{"formula": "C₆MoNb₅", "sg": "Cmcm", "xc": "DFT-r2SCAN", "states at Fermi level [per eV per atom]": 0.188}
{"formula": "Y4Si9", "sg": "P-6", "xc": "r²SCAN+rVV10", "states at Fermi level [per eV per atom]": 0.25}
{"formula": "rock-salt SnTe", "sg": "Fm3̄m", "xc": "r²SCAN+rVV10", "states at Fermi level [per eV per atom]": 0.002}
{"formula": "La₁₂Ni₁₆Sb₃Sn₂₉Sr₄", "sg": "Cmm2", "xc": "DFT-r2SCAN", "states at Fermi level [per eV per atom]": 0.43}
{"formula": "In₂O₂Sc", "sg": "R3̄m", "xc": "DFT-r2SCAN", "states at Fermi level [per eV per atom]": 0.15}
{"formula": "As₁₄In₁₉Te₇", "sg": "P31m", "xc": "r²SCAN+rVV10", "states at Fermi level [per eV per atom]": 0.126}
{"formula": "Ga₃S₁₁TeY₁₅", "sg": "P1", "xc": "DFT-r2SCAN", "states at Fermi level [per eV per atom]": 0.31}
{"formula": "Sc5Ti4N7", "sg": "R-3m", "xc": "DFT-r2SCAN", "states at Fermi level [per eV per atom]": 0.386}